InAl2 [P-3m1] / DFT-PBE / mean density of states in a window of roughly ±0.2 eV centred on EF: 0.438 states/eV per atom